Calculated properties

| compound | symmetry | functional | resistivity at 300 K [μΩ cm] |
|---|---|---|---|
| SrMg | Pm3̄m, #221 | DFT-PBEsol | 22 |